Within r²SCAN, monoclinic Pt₂Rh₆Ta [C2/m] is found to have a Ta 5d orbital occupancy per atom of 3.7, a tantalum 5d band centre (filled states only, Fermi level at zero) of -3.35 eV, a Rh 4d orbital occupancy per atom of 8.2, a rhodium 4d band centre (filled states only, Fermi level at zero) of -2.85 eV, a Pt 5d orbital occupancy per atom of 8.8 and a platinum 5d band centre (filled states only, Fermi level at zero) of -3.97 eV.
Within r²SCAN, rhombohedral KO₂Y [R3̄m] is found to have a K 3p orbital occupancy per atom of 6.0, an occupied K 3p band centre relative to the VBM of -12.16 eV, an Y 4d orbital occupancy per atom of 1.2, an occupied Y 4d band centre relative to the VBM of -1.53 eV, an O 2p orbital occupancy per atom of 5.1 and an occupied O 2p band centre relative to the VBM of -1.02 eV.